Calculated properties

[mBJ] LiAgCl₂ [P4/mmm, #123] (remark: doubtful): hole effective mass m_h* harmonically averaged over directions = 0.850 mₑ
[LDA] Pb₃ZrF₁₀ [Pmmm, #47]: hole effective mass m_h* harmonically averaged over directions = 1.671 mₑ
[revPBE+D3(BJ)] Li₄PCl [R-3m, #166] (remark: doubtful): hole effective mass m_h* harmonically averaged over directions = 0.530 mₑ
[revPBE] AgFeC₂O₆ [R-3, #148] (remark: not the ground state): hole effective mass m_h* harmonically averaged over directions = 2.360 mₑ, largest atomic spin magnetic moment = 4.050 Bohr magnetons
[GGA-PBE] Sc₂GaAl₃N₆ [Cm, #8], (100)-plane biaxial strain: +1%: hole effective mass m_h* harmonically averaged over directions = 0.360 mₑ, strain energy = 2.953 meV atom⁻¹, mean biaxial stress (tension positive) = 4.933 GPa
[r²SCAN] In₄Ga₂P₃As₃ [Cm, #8]: hole effective mass m_h* harmonically averaged over directions = 0.120 mₑ
[PBE+D3(BJ)] Sb₂Se₃ (antimony(III) selenide) [Pnma, #62], uniaxially strained by +3% along [010]: hole effective mass m_h* harmonically averaged over directions = 0.385 mₑ, strain energy = 4.457 meV atom⁻¹, uniaxial stress (+ tensile, − compressive) = 1.794 GPa
[GGA-PBE] Na₂SiMoO₆ [R-3, #148] (remark: doubtful): hole effective mass m_h* harmonically averaged over directions = 1.706 mₑ
[r²SCAN] GaAl2BAs4 [Cm], +2.4% uniaxial strain along [100], other dimensions held: hole effective mass m_h* harmonically averaged over directions = 0.212 mₑ, strain energy = 5.890 meV atom⁻¹, uniaxial stress (+ tensile, − compressive) = 3.761 GPa
[GFN1-xTB (tight binding)] ordered Si₀.₅Ge₀.₅ [Imm2, #44], uniaxially strained by +0.8% along [100] (remark: doubtful: the gap is so narrow that the bands may be inverted): hole effective mass m_h* harmonically averaged over directions = 0.184 mₑ
[GGA-PBEsol] ordered K₀.₅Li₀.₅NbO₃ [C2, #5], biaxially strained by +2.4% in the (001) plane, cell otherwise fixed (remark: doubtful): hole effective mass m_h* harmonically averaged over directions = 1.951 mₑ
[LDA] Si₂CO₆ [C2, #5], biaxially strained by -1.5% in the (001) plane, cell otherwise fixed: hole effective mass m_h* harmonically averaged over directions = 2.916 mₑ, strain energy = 3.312 meV atom⁻¹, mean biaxial stress (tension positive) = -3.085 GPa